Simulation summary

Task: estimate the r²SCAN result for ordered Mg$_{0.5}$Cd$_{0.5}$S (P3m1, no. 156).
Answer: elastic constant (C11) 86.1 GPa, elastic constant (C12) 50.3 GPa, elastic constant (C13) 43.3 GPa, elastic constant (C33) 93.6 GPa, elastic constant (C44) 16.5 GPa and elastic constant (C14) -0.1 GPa

Task: estimate the r²SCAN result for scandium monosulfide (P6$_3$/mmc, no. 194).
Answer: phonon energy below which half of the resistivity at 77 K lies 21 meV

Q: What does HSE06+SOC give for p-type conduction in ordered GeSe$_{0.75}$S$_{0.25}$ (P$\bar{1}$, no. 2)?
A: The highest power factor over relaxation time (300 K) is 12 ×10¹⁰ W/(m K² s), the highest power factor over relaxation time (600 K) is 31 ×10¹⁰ W/(m K² s) and the highest power factor over relaxation time (900 K) is 49 ×10¹⁰ W/(m K² s).

Q: What does r2SCAN+rVV10 give for Cs2Gd6N2Te7 (C2/m)?
A: The mean phonon frequency (Cs) is 51 cm-1, the mean phonon frequency (Gd) is 110 cm-1, the mean phonon frequency (N) is 434 cm-1 and the mean phonon frequency (Te) is 95 cm-1.

Task: estimate the r2SCAN+rVV10 result for Br6 O1 Sr4 (P6$_3$mc, no. 186).
Answer: nearest neighbours (Sr–O) 2.36 Å and nearest neighbours (Sr–Br) 3.10 Å

Task: estimate the r2SCAN+rVV10 and r2SCAN result for Al5Sb3Te3 (Pmm2).
Answer: elastic constant (C44) 27.3 GPa, elastic constant (C55) 31.6 GPa and elastic constant (C66) 11.8 GPa

Task: estimate the r²SCAN result for RhO2 (P42/mnm).
Answer: thermal expansion at 300 K (a) 4.4 ppm/K, thermal expansion at 300 K (b) 4.4 ppm/K and thermal expansion at 300 K (c) 3.0 ppm/K

Q: What does r2SCAN+U give for strontium manganite (C222$_1$, no. 20) (at 300 K)?
A: The cubic forces at classical thermal displacements percent of harmonic is 14, the four phonon percent of heat carrying phonons scattering is 12 and the tunnelling percent of conductivity is 19.